(100) ZnCuMg4 surface in I422, t_film = 13.1 Å | r2SCAN meta-GGA | average nearest-neighbor distance ⟨d_NN⟩: 2.677 Å | vertical distance between the film's topmost and bottommost nuclei: 11.69 Å | shortest interatomic distance: 2.576 Å
Zr2MoN3 in C2/m, (100) surface, 5.7 Å film | r2SCAN meta-GGA | average nearest-neighbor distance ⟨d_NN⟩: 2.101 Å | vertical distance between the film's topmost and bottommost nuclei: 4.012 Å | shortest interatomic distance: 1.939 Å